- Ge3Sb4 (No. 11): r²SCAN+rVV10 formation energy from the elements 0.0 eV atom⁻¹
- Ru3Mn (No. 194), double counting: fixed, bands: r2scan, kelvin: 600: r²SCAN+DMFT at 600 K with a fixed double counting, paramagnetic DMFT bandgap E_g in the PM phase 0.0 eV, DMFT mass enhancement 1/Z 1.46, γ_DMFT per f.u. 13.7 mJ/(mol K²)
- RuTi2O6 (No. 14): r²SCAN largest local moment 0.98 Bohr magnetons, saturation magnetization 0.00 T, min(E_non-FM) − E_FM -171 meV per magnetic atom
- NbGd2O5 (No. 8): r²SCAN density 7.11 g cm⁻³, E_compound − E_competing phases 40 meV/atom, atomization energy per atom 6.99 eV atom⁻¹
- V2NdBaO6 (No. 123), (101) face: r²SCAN specific surface energy 1.2 J/m²
- BeIrFe2 (No. 131): r²SCAN total magnetic moment per atom 1.5 μB per atom
- Zn2N (No. 166): r²SCAN cell volume per atom 13 Å^3/atom
- AgAsTeO6 (No. 163): derived from G0W0 from HSE06 E_g(G0W0) − E_g(HSE06) 1.10 eV
- NdYSc2O6 (R3): r²SCAN (remark: 4f moments left out) total magnetic moment per atom 0.0 μB per atom
- Al2MnCaO6 (No. 15): r²SCAN+U density 3.72 g cm⁻³, E_compound − E_competing phases 49 meV/atom
- PtCuAgS2 (No. 14): r²SCAN+rVV10 formation energy from the elements -0.1 eV atom⁻¹
- NiCo2 (No. 71): PBEsol+DMFT at 600 K with a fixed double counting magnetic-ion character at the poorer band edge in DMFT, set to 0 if gapless or if a wide band determines the gap 0.00 %
- K6MnGa3O12H4F2 (No. 1): r²SCAN formation energy from the elements -1.8 eV atom⁻¹
- L12 GaFe3, (221) face: r²SCAN work function 4.3 eV
- NbAl2MnLi3O7 (No. 29): r²SCAN+U resultant moment per magnetic site with spin orientations relaxed 0.00 Bohr magnetons
- AlTaOs2 (No. 225), (111) face: r²SCAN specific surface energy 3.8 J/m²
- Ti2Fe3Li5O10 (No. 1): r²SCAN+U largest local moment 3.94 Bohr magnetons, saturation magnetization 0.00 T, min(E_non-FM) − E_FM -21 meV per magnetic atom
- Fe3Al2B2 (Cmmm), (101) surface: r²SCAN specific surface energy 1.9 J/m²
- MnMo9W2C6 (No. 8): r²SCAN bulk modulus B_0 291 GPa
- TiVNO7 (Pna21): r²SCAN+rVV10 formation energy from the elements -1.9 eV atom⁻¹
- RaNaP (No. 62): r²SCAN total magnetic moment per atom 0.0 μB per atom
- Ti3Mo18Re6Se32 (P1): r²SCAN density 7.29 g cm⁻³, E_compound − E_competing phases 51 meV/atom, atomization energy per atom 4.75 eV atom⁻¹
- Bi2ZnZrO6 (R3): r²SCAN+rVV10 total magnetic moment per atom 0.0 μB per atom
- Au2S (aurous sulfide) (No. 64), no spin: r²SCAN+rVV10 formation energy from the elements 0.0 eV atom⁻¹
- Bi2Ag2O3 (No. 139): r²SCAN+rVV10 cell volume per atom 18 Å^3/atom
- Ta2SrH7 (No. 109): r²SCAN shear modulus G 60 GPa, Young's modulus of elasticity 151 GPa
- Cs2XeF6 (No. 64): r²SCAN total magnetic moment per atom 0.0 μB per atom
- Sc3InSe6 (I41/amd): r²SCAN+rVV10 total magnetic moment per atom 0.0 μB per atom
- ZrRhMnO5 (No. 14): r²SCAN+U largest local moment 3.34 Bohr magnetons, min(E_non-FM) − E_FM -19 meV per magnetic atom
- ThNiBa2O6 (No. 225): HSE theoretical VBM–CBM gap 2.6 eV
- GeSb2Po2Se2 (No. 166): r²SCAN+D4 total magnetic moment per atom 0.0 μB per atom
- Mn2Be14Al3 (P-6m2): r²SCAN total magnetic moment per atom 0.0 μB per atom